amorphous InGaZnO4, In atom (bonded to 6 O; 3.32 Å from the defect) at interstitial H (charge +1; as a hydroxyl; nearest metals In at 2.3 Å, Ga at 2.4 Å, In at 2.5 Å, Ga at 2.6 Å and Ga at 2.9 Å) / r2SCAN (remark: not checked against measurements; a learned potential made the glass; without the cell's charged background, about 0.2 eV higher per unit of positive charge; with the core hole its sign may differ) / initial-state In 1s core-level shift (CLS) from the mean In binding energy in the defect-free film 0.10 eV / defect-induced initial-state shift in the In 1s binding energy of the same atom 0.06 eV